{"formula": "Rb5(HF2)F4·2H2O", "sg": "Pccn", "xc": "DFT (r2SCAN)", "average volume per atom [Å³/atom]": 16}
{"formula": "Y10Bi3Te3", "sg": "#189", "xc": "r²SCAN+rVV10", "average volume per atom [Å³/atom]": 28}